DFT results

compound, space group, system, theory, result
CsNaLi4AsP, Pmm2, -, hybrid DFT (HSE06), lowest optical-branch frequency at the BZ center (negative for an imaginary mode) 56.68 cm⁻¹
Be3Cd5S8, "R3m, no. 160", -, DFT (r2SCAN), "lowest optical-branch frequency at the BZ center (negative for an imaginary mode) 21.64 cm⁻¹; κl,avg (300 K) 2.440 W m-1 K-1; phonon thermal conductivity perpendicular to the c-axis at room temperature 2.408 W m-1 K-1; mean κ_lat of the monoisotopic crystal at room temperature 2.475 W m-1 K-1"
Ga7NSb6, I-4m2, -, DFT (PBEsol), lowest optical-branch frequency at the BZ center (negative for an imaginary mode) -117.2 cm⁻¹
Sc4GeSe2Te, "P2/m, no. 10", -, DFT (PBEsol), lowest optical-branch frequency at the BZ center (negative for an imaginary mode) 78.49 cm⁻¹
cubic strontium ferrate(IV), -, +3% uniaxial strain along [001], DFT (PBEsol), lowest optical-branch frequency at the BZ center (negative for an imaginary mode) 155.0 cm⁻¹
ordered In0.5Ga0.5As0.75Sb0.25, "P3m1, no. 156", +0.8% uniaxial strain along [1-100], PET-OMAD-S (machine-learned potential), lowest optical-branch frequency at the BZ center (negative for an imaginary mode) 28.93 cm⁻¹
Ti3Pt2Si, P4/mmm, on the lattice of Ti3Pt2Ga, DFT (r2SCAN), lowest optical-branch frequency at the BZ center (negative for an imaginary mode) 61.68 cm⁻¹
NaCl-type indium(III) phosphide, -, +1% biaxial strain in the (110) plane, DFT (PBEsol), lowest optical-branch frequency at the BZ center (negative for an imaginary mode) 150.7 cm⁻¹
NaBeP, P-6m2, -, PET-MAD-S 1.6 (machine-learned potential), lowest optical-branch frequency at the BZ center (negative for an imaginary mode) 160.7 cm⁻¹
ordered K0.25Rb0.75ClF, "Amm2, no. 38", +1.8% shear strain between [001] and [100], DFT (r2SCAN), lowest optical-branch frequency at the BZ center (negative for an imaginary mode) 46.94 cm⁻¹
ordered Ga0.25Al0.75P0.75Sb0.25, "Cm, no. 8", at 2 GPa, DFT (r2SCAN), lowest optical-branch frequency at the BZ center (negative for an imaginary mode) 63.45 cm⁻¹
ZnPt2In, "Pmm2, no. 25", -, HSE12, lowest optical-branch frequency at the BZ center (negative for an imaginary mode) 35.55 cm⁻¹
LiCuAl2Se4, I-4, -, PET-MAD-S 1.6+D3(BJ) (machine-learned potential), lowest optical-branch frequency at the BZ center (negative for an imaginary mode) 66.83 cm⁻¹
CaBiO2I, I4mm, -, DFT (r2SCAN), lowest optical-branch frequency at the BZ center (negative for an imaginary mode) 50.04 cm⁻¹
PtAu2Al, "I-4m2, no. 119", -, DFT (PBEsol), lowest optical-branch frequency at the BZ center (negative for an imaginary mode) 60.80 cm⁻¹
ZrRuTe, "F-43m, no. 216", +1.6% uniaxial strain along [111], DFT (r2SCAN), lowest optical-branch frequency at the BZ center (negative for an imaginary mode) 173.8 cm⁻¹